Simulation summary

At the r²SCAN level, ZnO (P63mc) with Si on 2.78% of the Zn sites (1.2×10²¹ cm⁻³) (periodic array of neutral dopants, at the undoped r2SCAN lattice) (remark: not checked against measurements) shows a change from spin-orbit coupling in the Fermi level's depth in the band (undoped host with as many electrons in rigid bands) of 0.000 eV.